Computed values

With DFT (PBE), we obtain for Li2Pt7Pd7 [Cm] (+1.6% biaxial strain in the (010) plane) a lattice constant a of 9.750 Å, a lattice constant b of 5.457 Å, a lattice constant c of 9.742 Å, a density of 14.42 g/cm³, a mean distance to the nearest neighbour of 2.725 Å and a shortest distance from Li to its first shell of neighbours of 2.728 Å.
Calculations on ordered Mg0.375Zn0.625O [P3m1, no. 156] (+3% shear strain between [11-20] and [0001]) with HSE06@PBE yield a theoretical smallest direct gap of 3.134 eV.
With rev-vdW-DF2, we obtain for InB3N4 [Pmm2] a density of 3.700 g/cm³, a mean distance to the nearest neighbour of 1.527 Å, a lattice constant a of 2.690 Å, a lattice constant b of 6.611 Å, a lattice constant c of 5.129 Å and a mean distance from the In site to its 3 nearest neighbours of 1.889 Å.
With DFT (PBEsol), we obtain for a sheet of HfSe2 an electron affinity of 5.0 eV.